* InB3N3P (Pmm2, no. 25): PBE+D3(BJ) volume per atom 13 Å³ per atom
* PtNiGeSi (Pm, no. 6), under 15 GPa: PBEsol D(E) averaged from about 0.2 eV below to about 0.2 eV above EF 0.328 states/eV per atom
* C15 CaPd2 (Fd-3m), at 4.5 GPa: SevenNet-l3i5 (machine-learned potential) (remark: without LO-TO splitting) highest optical phonon frequency at Γ 257 1/cm
* MgGa2H8 (P-3m1): rev-vdW-DF2 volume per atom 13 Å³ per atom
* In2Sn2O7 (C2/m, no. 12), under 6 GPa: PBEsol calculated Eg (direct) 1.371 eV
* ordered ZnGa0.5In1.5O4 (R-3m, no. 166): rSCAN (remark: doubtful: it includes the strain energy of another functional's geometry) ΔEf -1.8 eV per atom
* CeNO4 (I4_1/amd, no. 141): PBE volume per atom 12 Å³ per atom
* ordered Hf0.75Zr0.25Se2 (P-4m2, no. 115): TPSS (remark: doubtful: the gap is so narrow that the bands may be inverted) hole effective mass (harmonic mean over directions) 0.280 m_e